Calculated properties

At the level of a mean-field microkinetic model on optB88-vdW//rev-vdW-DF2 (worse than guessing on published processes), the thermal ALD process for Al₃Sc with ScCl₃ as the first precursor and AlH(CH₃)₂ as the second reactant on Al- and Sc-co-terminated Al₃Sc(111) (doses: 10 Pa for 2 s then 100 Pa for 10 s, with 5 s purges) (remark: this model missed its lab check; saturation is unsure, as dense layers rebuild the surface; the cycles deposit an excess of the co-reactant's metal, with solid C favoured; the co-reactant alone keeps depositing its own metal) shows a net Sc growth per cycle at 200 °C of 0.00 atoms/nm².

At the DD-PBE0 on HSE06 geometries level, the (C_{O} + Nb_{Hf}) complex in monoclinic hafnium oxide (space group P2₁/c, monoclinic) (charge -2, spin 1/2, on the O site with 4 Hf at a mean 2.20 Å, about C1 symmetry, nucleus: Hf with 7 O at 2.05 to 2.27 Å, 3.43 Å from the atom with the most spin) (remark: hardly checked against measurements for such a metal; the isotropic part lacks core polarization) shows an isotropic hyperfine coupling constant of ¹⁷⁷Hf of 10.2 MHz and a ¹⁷⁷Hf anisotropic hyperfine parameter b (A∥ = a + 2b) of -0.21 MHz.

According to r²SCAN+rVV10, the reaction C3H8(g) → CH(CH3)2* + H* (dissociative adsorption; CH(CH3)2 goes to the Ga atom and H to the N atom) at two bonded surface atoms (bare Ga and bare N) on adsorbate-free GaN(112̄0) (calculated in a cell of 1.14 square nanometers) (remark: charges from the smooth valence density) has a q_Bader(reacting N) at the TS of -1.54 e, a q_Bader(reacting Ga) at the TS of 1.56 e, a q_Bader(reacting C) at the TS of -0.35 e and a q_Bader(reacting H) at the TS of 0.34 e.

At the r2SCAN meta-GGA level, an O atom (bonded to 3 In at 2.14 to 2.18 Å) in amorphous In-Zn-O with In:Zn = 2:1 (pristine, quenched model 7) (remark: such values missed their lab check; a learned potential made the glass) shows a ¹⁷O NMR quadrupolar coupling parameter C_Q of 4.30 MHz and an EFG asymmetry parameter η of 0.83.

At the HSE06 hybrid DFT level, an H interstitial near where Al₂O₃ meets the (0001) face of Al₀.₂₅Ga₀.₇₅N (5.0 Å into the Al0.25Ga0.75N from interface 2, the N face, (000-1), of Al0.25Ga0.75N against Al2O3, bonded to 1 N at charge +1, bonded to 1 Al + 2 Ga at charge -1) (remark: one site in one model) shows a net spin moment, q = +1 of 0.00 μ_B, a H–N bond length, the shortest bond of the H atom, in charge state +1 of 1.007 Å and a partial charge of the hydrogen atom from intrinsic atomic orbitals, charge state +1 of 0.24 e.

At the rev-vdW-DF2 level, 6-layer MoS₂ in AbA BcB CaC BcB CaC BcB stacking (stacking listed bottom to top, anions in uppercase) (remark: not checked against measurements) shows an a (fixed at the monolayer value) of 3.163 Å, an electrostatic potential jump from the vacuum below to the vacuum above of -63.4 mV and an OOP 2D polarization (positive when pointing up) of -0.561 pC/m.

At the HSE06 hybrid DFT level, an O vacancy with added NH near the interface of Al2O3 on GaN(0001) (0.8 Å into the amorphous Al2O3 from interface 1, the Ga face, (0001), of GaN against Al2O3) (remark: one site in one model) shows a net spin moment, q = +1 of 1 μ_B and a peak single-atom spin from Hirshfeld population analysis, on N, in the +1 charge state of 0.69 μ_B.

At the HSE06-D3(BJ)//r²SCAN+rVV10 level, the reaction O-H* + SnMe4 → O-SnMe3* + CH4 (first ligand exchange) on SiO₂(101) (α-cristobalite, 4.9 single silanols/nm²) (calculated in a cell of 1.63 square nanometers) (remark: r2SCAN+rVV10 missed its lab check on barriers) shows an intrinsic activation energy (adsorbed state to transition state) of 1.23 eV, a TS energy relative to isolated reactants of 0.68 eV, a backward activation energy from the adsorbed product complex of 2.15 eV and an overall activation energy (maximum energy increase from any state to any later state, including desorption) of 1.23 eV.

According to rev-vdW-DF2, the Cu(111) surface bearing a layer of atomic N (N at a coverage of 9.9 × 10¹⁸ atoms m⁻²) (remark: this method missed its lab check on pure metals; the layer reconstructs the surface, and other reconstructions may be lower; metastable, as a structure with two adatoms bonded lies lower) has a mean adsorption energy per N atom, N taken from gaseous NH₃ minus 3/2 H₂, negative if exothermic of 2.66 eV.

At the TASK on r²SCAN geometries level, rutile GeO2 (P42/mnm) with Hf on 6.25% of the Ge sites (2.2×10²¹ cm⁻³) (periodic array of neutral dopants, at the undoped r2SCAN lattice, no spin-orbit coupling) (remark: not checked against measurements) shows a shift of the valence band maximum on doping, referenced to the host atomic cores of -0.028 eV, a Bloch character retained by the valence band edge of 99 %, a Hf character at the top of the valence band of 0.1 %, a ΔE_CBM (doped minus undoped, host cores aligned) of 0.292 eV, a fraction of spectral weight preserved at the conduction band edge of 91 % and a Hf-projected weight of the conduction-band edge of 0.8 %.

According to r²SCAN+rVV10, the etch step (*Ge)(*GeH)2GeCl + HCl(g) → (*GeH)2GeCl2 + *GeH (HCl breaking the Ge-Ge back bond) on hydrogen-terminated germanium (110) with one Ge-H bond per top-layer atom (computational cell spanning 1.36 nm² in the surface plane) (remark: so low a frequency is only rough) has a lower limit for the imaginary reaction-coordinate frequency of the activated complex of 184 cm⁻¹.

At the r2SCAN meta-GGA level, BaZrO3 (space group Pm-3m) (cubic perovskite structure, in tension along [111], other stresses relaxed) (remark: past the first instability in r2SCAN) shows a σ_true at 52.5% tensile strain of 55.7 GPa, a σ_true at 55% tensile strain of 55.4 GPa and a σ_true at 57.5% tensile strain of 54.5 GPa.

At the r2SCAN meta-GGA level, an O atom (bonded to 2 In and 2 Zn at 1.99 to 2.23 Å) in In-Ga-Zn oxide (amorphous, 2:1:3 metal atomic ratio) (pristine, quenched model 5) (remark: such values missed their lab check; a learned potential made the glass) shows a ¹⁷O NMR quadrupolar coupling parameter C_Q of 2.51 MHz and an EFG asymmetry parameter η of 0.74.

According to LAK on r²SCAN geometries, Zr-substituted GaN (P63mc, Ga-site dopant fraction 1.39%, dopant density 6.1×10²⁰ cm⁻³) (without spin-orbit coupling, periodic arrangement of neutral dopant atoms, undoped bulk r2SCAN cell dimensions) (remark: not checked against measurements) has a shift of the valence band maximum on doping, referenced to the host atomic cores of -0.045 eV, a Bloch character retained by the valence band edge of 97 %, a Zr character at the top of the valence band of 0.1 %, a ΔE_CBM (doped minus undoped, host cores aligned) of -0.005 eV, a fraction of spectral weight preserved at the conduction band edge of 98 % and a Zr-projected weight of the conduction-band edge of 0.3 %.

According to PBEsol on r²SCAN geometries, one impact of a neutral 50 eV Xe atom on Si(100)-(2×1), with one Cl on each dimer atom (incident along the normal, on a line that passes 1.91 Å from Si 1.2 Å below the top and 0.14 Å from Si 2.5 Å below the top, slab at 0 K, at the moment of the greatest force on the projectile) (remark: not checked against measurements; one trajectory, not a mean) has a P.E. w.r.t. the resting slab and a non-interacting projectile of 14.58 eV.

At the harmonic transition-state theory on RPBE//rev-vdW-DF2 level, the reaction Al(EtCp)Cl* → AlCl* + (EtCp)* on Al/Ru-terminated RuAl(110) shows a log10 of the reverse rate constant in s⁻¹ at 300 °C, per site at unit coverages of 7.8.